{"compound": "InSe", "system": "nanosheet", "method": "PBE+D3(BJ)", "EA [eV]": 4.33}
{"compound": "CdMgSi₂As₄", "space_group": "#82", "method": "r2SCAN", "lattice parameter along the a axis [Å]": 5.913, "c [Å]": 10.82, "calculated density [g/cm3]": 4.323, "⟨dNN⟩ [Å]": 2.429, "average distance d_avg from As to the 4 nearest atoms [Å]": 2.497}
{"compound": "GaInN₂", "space_group": "#8", "method": "PBE", "average volume per atom [Å³ per atom]": 13.8}
{"compound": "GeSe2", "space_group": "P-3m1", "method": "r²SCAN+rVV10", "calculated VBM–CBM gap [eV]": 0.00, "expt.": "GeSe2 (amorphous, glass): optical gap = 2.24 eV (approximate)"}
{"compound": "Zr2GeSiO8", "space_group": "I-4", "method": "PBE", "average volume per atom [Å³ per atom]": 10.4}
{"compound": "PdNiPt₂Si₄", "space_group": "#6", "system": "1 + 1 superlattice", "method": "PBEsol", "remark": "doubtful: it includes the strain energy of another functional's geometry", "enthalpy of formation [eV per atom]": -0.65}
{"compound": "GaInSSe", "system": "nanosheet, two layers, parallel, Se over a hollow", "method": "r²SCAN+D3(BJ)", "bilayer E_bind per unit area [J m⁻²]": 0.251}
{"compound": "MoSe₂", "system": "nanosheet", "method": "PBE+D3(BJ)", "enthalpy of formation [eV per atom]": -0.57}
{"compound": "Ag4TiSe4", "space_group": "I-42m", "method": "PET-MAD-S 1.6 (machine-learned potential)", "bulk modulus B [GPa]": 44}
{"compound": "Zn₂Mg₂S₂SeTe", "space_group": "#6", "system": "1 + 1 superlattice", "method": "PBE", "average volume per atom [Å³ per atom]": 24.8}
{"compound": "PdFe2", "space_group": "I4/mmm", "method": "PBEsol", "D(E) averaged from about 0.4 eV below to about 0.4 eV above EF [states/eV per atom]": 0.897, "spin polarization near the Fermi level [%]": -61.90, "largest atomic spin magnetic moment [μB]": 2.859}
{"compound": "Sb₂Se₃", "system": "nanosheet, two layers, turned 180°, Se over Se", "method": "PBE0@PBE", "calculated VBM–CBM gap [eV]": 1.19}
{"compound": "MoSTe", "system": "nanosheet, two layers, parallel, S over Te", "method": "LDA", "remark": "doubtful", "electron work function [eV]": 3.54}
{"compound": "CoCl2", "system": "sheet", "method": "PBEsol", "magnetization M [μ_B/atom]": 1.00}
{"compound": "W₂FeMnSi₄", "space_group": "#26", "system": "2 + 2 superlattice", "method": "RPBE", "D(E) averaged from about 0.4 eV below to about 0.4 eV above EF [states/eV per atom]": 0.597, "spin polarization near the Fermi level [%]": -2.31, "largest atomic spin magnetic moment [μB]": 1.198}
{"compound": "PtPdGeSi", "space_group": "#31", "system": "2 + 2 superlattice", "method": "PET-OMat-S (machine-learned potential)", "enthalpy of formation [eV per atom]": -0.53}
{"compound": "Al₂Ga₂As₃Sb", "space_group": "#5", "method": "GW (G0W0 from PBE)", "calculated VBM–CBM gap [eV]": 1.43}
{"compound": "MnPtTeSe", "space_group": "Pmma", "system": "1 + 1 superlattice", "method": "PBE", "remark": "not the ground state", "D(E) averaged from about 0.4 eV below to about 0.4 eV above EF [states/eV per atom]": 0.611, "spin polarization near the Fermi level [%]": -7.27, "largest atomic spin magnetic moment [μB]": 3.241}
{"compound": "GeSb₂S₄", "system": "nanosheet, two layers, parallel, S over S", "method": "rev-vdW-DF2", "bilayer E_bind per unit area [J m⁻²]": 0.202}
{"compound": "GaInAlP₂As", "space_group": "#25", "system": "2 + 2 superlattice", "method": "MS2", "average volume per atom [Å³ per atom]": 22.9}
{"compound": "AlScB₂N₄", "space_group": "#156", "system": "1 + 1 superlattice", "method": "PET-OMAD-S (machine-learned potential)", "elastic modulus C11 [GPa]": 188.7, "elastic modulus C12 [GPa]": 259.3, "elastic modulus C13 [GPa]": 134.0, "elastic modulus C33 [GPa]": 506.4, "elastic modulus C44 [GPa]": -507.1}
{"compound": "NbTaC₂", "space_group": "#164", "method": "PBEsol", "calculated density [g/cm3]": 11.30, "⟨dNN⟩ [Å]": 2.220, "lattice parameter along the a axis [Å]": 3.086, "c [Å]": 10.61, "average distance d_avg from C to the 6 nearest atoms [Å]": 2.222}
{"compound": "AlInPBr", "space_group": "Pm", "system": "2 + 2 superlattice", "method": "PBE+D3", "direction-averaged hole mass mh (harmonic mean) [mₑ]": 0.644}
{"compound": "ZrHfN₂", "space_group": "#187", "method": "PBEsol", "calculated VBM–CBM gap [eV]": 0.00}